Q: What does PBE give for Ga2BiSb [P4mm]?
A: The density is 7.279 g/cm3, the mean nearest-neighbor separation is 2.880 angstrom, the average distance from Bi to its 4 nearest neighbors is 2.934 angstrom and the average distance from Sb to its 4 nearest neighbors is 2.862 angstrom.